Calculated properties

* TaWSe4 (Pm): HSE sizes of the largest moments within atomic spheres (W) 0.28 μB
* CsCoRe2O8 (C2/m): HSE sizes of the largest moments within atomic spheres (Co) 2.07 μB